Compound, Space group, Case, Functional, Remark, Result
GaAs (gallium arsenide), -, "point defect Mg_Ga, defects of charge -1 at 1 × 10²⁰ cm⁻³, no scattering by free electrons or holes", HSE06 (partly with r2SCAN force constants) + T-matrix and Boltzmann transport, the same calculation in r2SCAN missed its lab check on dopants that give free carriers; the defect's scattering is probably a little low, lattice thermal conductivity at 300 K (free paths limited by boundaries to 20 nm) 6.47 W/(m K); lattice thermal conductivity at 300 K (free paths limited by boundaries to 100 nm) 13.5 W/(m K); lattice thermal conductivity at 300 K (free paths limited by boundaries to 1000 nm) 24.0 W/(m K)
beta-silicon nitride, P6_3/m, "point defect Mn_Si, global-minimum configuration found for each charge state", HSE06, the supercell may bias an open shell's anisotropy; not checked against measurements, "change in formation energy at a hydrostatic volume change of -1.5% (charge -2, Fermi level at the valence band top) 284 meV; change in formation energy at a hydrostatic volume change of +1.5% (charge -2, Fermi level at the valence band top) -284 meV; change in formation energy at -2% biaxial strain in the (001) plane (charge -2, Fermi level at the valence band top) 476 meV; change in formation energy at +2% biaxial strain in the (001) plane (charge -2, Fermi level at the valence band top) -551 meV; change in formation energy at -1% strain under uniaxial stress along [100] in the most favourable orientation (charge -2, Fermi level at the valence band top) 16 meV; change in formation energy at +1% strain under uniaxial stress along [100] in the most favourable orientation (charge -2, Fermi level at the valence band top) -118 meV"
reaction Ru(chd)* → Ru(cyclo[CH2CHCHCHCHCH])* + H* on Ru/Si-terminated CsCl-type RuSi(110), -, "chd: 1,3-cyclohexadiene", rev-vdW-DF2, this method puts whole depositions too far uphill, reaction energy (each species adsorbed separately) 0.09 eV
the gas-phase dissociative ionization e⁻ + Ru(PMe3) → Ru⁺ + PMe3 + 2 e⁻, -, -, PBE0-D3(BJ)//ωB97X-D3(BJ), not checked against measurements; an atom's spin-orbit lowering may be too small, thermochemical threshold energy at 0 K 8.78 eV
an antiparallel bilayer of CdI2-type ZnCl2 on H-MoTe2 sliding from AbA BaC to AbA CbA stacking, -, "sites lettered from the bottom, anions in capitals, strained to a common lattice", r2SCAN+rVV10, not checked against measurements, lattice constant 3.533 Å; biaxial strain of the H-MoTe2 layer -0.1 %; biaxial strain of the CdI2-type ZnCl2 layer 0.17 %; change in the electrostatic potential step (vacuum above minus below) 15.7 mV; switchable 2D polarization (half the magnitude of the change in the vertical dipole per area) 0.069 pC/m; interlayer binding energy (in AbA BaC stacking) 15.44 meV/Å²
"Y/Sc co-doped ZrO2 (6.25/6.25 cat.%, antipolar o-phase, Pbca) with 3.12% of its O sites vacant for charge balance", -, "zero pressure, one Zr28Y2Sc2O62 SQS", LDA, not checked against measurements; a more distorted form of the stress-free polar phase is lower, energy relative to the polar Pca21 phase -5.3 meV per formula unit
amorphous InGaZnO4 of low density (5.24 g/cm³), -, "Ga atom (with a share of the trapped electrons; neighbours O at 1.90, 1.92 and 1.96 Å; nearest metal In at 2.70 Å; 2.69 Å from the defect) at interstitial H (charge -1; as a hydroxyl; nearest metals Zn at 2.4 Å, Zn at 2.4 Å, Ga at 2.7 Å, In at 3.0 Å and Zn at 3.4 Å)", r2SCAN ΔSCF, "not checked against measurements; a learned potential made the glass; metals trap two of the electrons, and in HSE06 such forms are almost never as stable as charge +1; includes a lasting rearrangement of the glass; without the cell's charged background, about 0.2 eV higher per unit of positive charge", core-level Ga 2p binding-energy shift (relative to its element's mean in the defect-free film) -0.42 eV
fluorine adatom on the clean RuAl (110) surface, -, coverage of 1.00 × 10¹⁴ cm⁻², rev-vdW-DF2, -, shortest bond from adsorbate F to surface Al 1.77 Å